According to DFT (PBEsol), sodium manganese oxide (NaMnO2) [P-1] has a mass density of 4.269 g/cm^3, a ⟨d_NN⟩ of 2.013 Å, a length of lattice vector a of 2.831 Å, a unit cell dimension b of 3.177 Å, a unit-cell parameter c of 5.512 Å and an avg. NN distance at the Na site (2 neighbors) of 2.338 Å. Experimentally, NaMnO2 (β, Pmmn) has a density of 4.2 g/cm³. At the DFT (r2SCAN) level, VPt3 [P63/mmc] shows a mass density of 17.93 g/cm^3, a ⟨d_NN⟩ of 2.716 Å, a length of lattice vector a of 5.503 Å, a unit-cell parameter c of 4.492 Å and an avg. NN distance at the Pt site (12 neighbors) of 2.754 Å. At the DFT (r2SCAN) level, Al2 As1 Ga2 N3 [Cm] shows a mass density of 4.782 g/cm^3, a ⟨d_NN⟩ of 1.993 Å, a length of lattice vector a of 12.48 Å, a unit cell dimension b of 3.335 Å, a unit-cell parameter c of 5.823 Å and a conventional unit-cell parameter β of 117.2 deg. According to DFT (r2SCAN), V [Pm-3n] has a mass density of 6.238 g/cm^3, a ⟨d_NN⟩ of 2.455 Å, a length of lattice vector a of 4.769 Å and an average V-site bond length (first coordination sphere) of 2.748 Å. Measurements on V (bcc, Im-3m) find a density of 6.09 g/cm³ (293 K).